post-perovskite MgGeO3 in Cmcm, -1% biaxial strain in the (100) plane by rigid-ion Morse (force field) -> energy relative to the unstrained cell 2.511 meV/atom, mean in-plane stress, positive in tension -4.361 GPa
Cs2BaSrTe2F2 in P4mm, at 6 GPa by DFT (r2SCAN) -> calculated smallest direct gap 1.372 eV
C6H14Cl2N2O2Zn in P-1, at 6 GPa by rVV10 (remark: doubtful) -> hole mass (harmonic mean over directions) 4.071 m_e
CdGeTeO6 in P-31c by MACE-MPA-0 (machine-learned potential) -> bulk modulus 115 GPa